Nb4NiGa (P4/mcc), (332) surface, no spin by r²SCAN => work function φ 4.24 eV
Cu2 Th2 Tl1 (Cmmm), (111) surface plane by r²SCAN => work function φ 3.37 eV
Cu2 Hf1 (I4/mmm), (112) surface plane by r²SCAN => work function φ 3.48 eV
Ni4 Sc1 Zn1 (F4̄3m), (100) surface plane, spin polarization neglected by RPBE => work function φ 4.40 eV
Nb1 Sn2 (Fddd), (011) surface plane by r²SCAN => work function φ 4.17 eV
Co3 Ga2 Ge2 (R3̄m), (011̄5) surface plane, spin polarization neglected by r2SCAN+rVV10 => work function φ 4.59 eV
Ti3Cu (P4/mmm), (111) surface by r²SCAN => work function φ 3.74 eV
In6 Te7 (P2₁/m), (102̄) surface plane by r2SCAN+rVV10 => work function φ 5.05 eV